Simulation summary

- a-InGaZnO4 (cooling rate 3 K/ps), O atom (bonded to 2 In and 1 Zn; 3.06 Å from the defect) at interstitial H (charge -1; as H on metal; nearest metals Zn at 1.8 Å, In at 2.0 Å, In at 2.4 Å, Ga at 2.7 Å and Ga at 2.7 Å): r²SCAN (remark: not checked against measurements; a learned potential made the glass; usually not the lowest form at this charge; without the cell's charged background, about 0.2 eV higher per unit of positive charge; with the core hole its sign may differ) initial-state O 1s core-level binding energy shift relative to the O average in the defect-free film -0.45 eV, initial-state O 1s core-level shift (CLS) from the same atom's binding energy in the pristine structure 0.03 eV